First-principles data

formula & symmetry & system & functional & strain-induced change in total energy [meV/atom] & average in-plane stress (tensile positive) [GPa] \\
\hline
SnAgY & P63mc, no. 186 & (0001) biaxial strain, ε = +3.6% & SevenNet-0 (machine-learned potential) & 21.53 & 3.663 \\